Calculated properties

We ran HSE06 on a thin film exposing the (100) face of AsPdRh (approximately 8 Å thick, indexed in the ordered unit cell, with Ir on the outermost Rh sites) and found that its work function is 4.93 eV.